Computed values

MoWTe$_4$ (molybdenum tungsten telluride), ultrathin sheet, +1.5% in-plane biaxial strain / PET-MAD-S 1.6 (machine-learned potential) / energy relative to the unstrained cell: 5.208 meV/atom / mean in-plane stress, positive in tension: 1.507 N/m
In$_3$Al$_2$As$_2$Sb$_3$ [Imm2], applied [010]–[100] shear of +3% / CHGNet 0.3.0 (machine-learned potential) / energy relative to the unstrained cell: 0.192 meV/atom / shear stress: 0.068 GPa
Ge$_3$Si [R3m], (11$\bar{2}$0) biaxial strain, ε = +1.2% / GGA-PBEsol / energy relative to the unstrained cell: 3.278 meV/atom / mean in-plane stress, positive in tension: 1.981 GPa
KLi$_2$AuO$_2$ (potassium lithium gold oxide) [I4mm], uniaxial strain ∥ [110]: +1.5%, transverse dimensions constant / SevenNet-0 (machine-learned potential) / energy relative to the unstrained cell: 0.893 meV/atom / uniaxial stress, positive in tension: 1.245 GPa
GaAlN$_2$ (gallium aluminum nitride) [P3m1], (0001) biaxial strain, ε = -2% / PET-OMAD-S (machine-learned potential) / energy relative to the unstrained cell: 12.06 meV/atom / mean in-plane stress, positive in tension: -9.073 GPa
PbGeCSi [Pm], (001) biaxial strain, ε = +1.5% / GGA-PBEsol / energy relative to the unstrained cell: 2.989 meV/atom / mean in-plane stress, positive in tension: 1.440 GPa
TaNbP$_2$ (tantalum niobium phosphide) [Imm2], (010) biaxial strain, ε = +2.4% / GGA-PBE / energy relative to the unstrained cell: 17.22 meV/atom / mean in-plane stress, positive in tension: 7.039 GPa
low cristobalite (SiO$_2$), [110] axis strained uniaxially by +2% / non-SCC DFTB (tight binding) / energy relative to the unstrained cell: 1.062 meV/atom / uniaxial stress, positive in tension: 1.290 GPa
B3 AlP, uniaxial strain ∥ [110]: +3.6%, transverse dimensions constant / GFN1-xTB (tight binding) / energy relative to the unstrained cell: 10.05 meV/atom / uniaxial stress, positive in tension: 4.065 GPa
orthorhombic CaTiO3 [Pnma], +2% biaxial strain in the (001) plane, other dimensions held / GGA-PBEsol / energy relative to the unstrained cell: 11.33 meV/atom / mean in-plane stress, positive in tension: 8.004 GPa
CsBrF$_6$ [R$\bar{3}$], [0001] axis strained uniaxially by -0.75% / GGA-PBEsol / energy relative to the unstrained cell: 0.081 meV/atom / uniaxial stress, positive in tension: -0.201 GPa
AuO2F6 [P-1], -1% uniaxial strain along [100] / r2SCAN+D3(BJ) / energy relative to the unstrained cell: 0.356 meV/atom / uniaxial stress, positive in tension: -0.318 GPa
HfZr$_4$N$_5$ (hafnium zirconium nitride) [R$\bar{3}$m], uniaxial strain ∥ [0001]: +3%, transverse dimensions constant / PET-MAD-S 1.6 (machine-learned potential) / energy relative to the unstrained cell: 11.11 meV/atom / uniaxial stress, positive in tension: 9.732 GPa
GeSiO4 [I-4], -1% uniaxial strain along [001] / PET-OMat-S (machine-learned potential) / energy relative to the unstrained cell: 0.296 meV/atom / uniaxial stress, positive in tension: -0.563 GPa
Hg$_2$SSe [P$\bar{4}$m2], (001) biaxial strain, ε$_∥$ = +1%, ε$_⊥$ = 0 / r²SCAN (remark: doubtful: it includes the strain energy of another functional's geometry) / energy relative to the unstrained cell: 6.876 meV/atom
zinc blende BeS [F$\bar{4}$3m], [001] axis strained uniaxially by -1.5% / MACE-MPA-0 (machine-learned potential) / energy relative to the unstrained cell: 1.104 meV/atom / uniaxial stress, positive in tension: -1.617 GPa